Calculated properties

Crystal  Symmetry  Functional  Remark  Density of electronic states g(E) within roughly 0.2 eV on either side of the Fermi level [states/eV per atom]
Ti2MoPt  No. 225  rev-vdW-DF2  doubtful  0.362